Simulation summary

[BLYP] HfMoN2(11-20) surface (space group No. 187), 4.5 Å thick layer: calculated band gap E_g = 0.0 eV
[PET-OMat-S (machine-learned potential)] ThCoSn (space group No. 189): elastic modulus C44 = 60.20 GPa, Poisson's ratio (Voigt–Reuss–Hill average) = 0.306, polycrystalline longitudinal sound velocity = 4.023 km/s, transverse elastic wave velocity in the polycrystal = 2.128 km/s, Θ_D (elastic) = 255.7 K
[r2SCAN meta-GGA] Nb2CoCuSn2 (space group P3m1), (11-20) surface, 4.3 Å film (remark: doubtful: it includes the strain energy of another functional's geometry): surface energy per unit area = 1.3 J m-2
[DFT (PBE)] CdSn2Te3 (space group No. 164): unit cell dimension a = 4.489 angstrom, lattice constant c = 10.83 angstrom, density ρ = 6.440 g/cm3, mean NN distance = 3.139 angstrom, shortest nearest-neighbor distance = 3.092 angstrom
[PET-OMat-S (machine-learned potential)] Ti3Cu2Al (space group No. 59): G_H = 50.21 GPa, E_Hill = 131.6 GPa, Poisson's ratio (Voigt–Reuss–Hill average) = 0.311, polycrystalline longitudinal sound velocity = 5.780 km/s, transverse elastic wave velocity in the polycrystal = 3.029 km/s, Θ_D (elastic) = 408.5 K
[DFT (PBEsol)] Cr3TaCN3 (space group P3m1), P substituting for C, 1 in 4 (remark: doubtful): maximum spin magnetic moment on a single atom = 0.000 Bohr magnetons
[r2SCAN meta-GGA] HfZr2CN2 (space group No. 156), H_N (next to 3 Hf and 3 Zr), substituted fraction x = 1/8 (remark: doubtful): substitution energy = 3.3 eV
[DFT (PBE)] Cd2SSe (space group R-3m): unit cell dimension a = 3.963 angstrom, lattice constant c = 19.45 angstrom, density ρ = 6.323 g/cm3, mean NN distance = 2.787 angstrom, shortest nearest-neighbor distance = 2.769 angstrom
[rev-vdW-DF2] alpha-GeSe (space group Pnma), sheet, 2 layers: mean NN distance = 2.553 angstrom, height difference Δz between the highest and lowest atoms = 8.120 angstrom, mean interlayer spacing ⟨d⟩ = 5.544 angstrom
[DFT-LDA] PbZnS2 (space group No. 166), In_Pb, biaxially strained by -4.5% in the ordered crystal's own (0001) plane, 1 out of 8 (remark: doubtful: the moment doesn't fit the electron count, so bands are partly filled on this k-mesh): M_tot per cell = 0.607 Bohr magnetons, maximum spin magnetic moment on a single atom = 0.093 Bohr magnetons
[DFT (PBEsol)] CoNiAl2(100) surface (space group No. 51), 4.0 Å thick layer: surface energy per unit area = 2.1 J m-2
[DFT-LDA] InScGaAlO6 (space group No. 146): G_H = 95.26 GPa, E_Hill = 248.9 GPa, elastic modulus C11 = 368.8 GPa, elastic modulus C12 = 173.8 GPa, elastic modulus C13 = 133.2 GPa, elastic modulus C33 = 321.2 GPa
[DFT (PBEsol)] AlRhCo2(110) surface (space group No. 47), 8.4 Å thick layer: net magnetization = 0.8 μ_B/atom
[PBE+D3(BJ)] Hf2As2BrI (space group Pmm2), sheet, 2 layers (remark: doubtful): workfunction = 5.1 eV
[r2SCAN meta-GGA] Mg6SbAs3 (space group No. 166): formation energy per atom = -0.6 eV/atom
[r2SCAN+D3(BJ)] SnMoS4 (space group No. 187), Cl_S (next to 3 Sn), 25% Cl substitution: calculated gap between the highest occupied and lowest unoccupied levels = 0.000 eV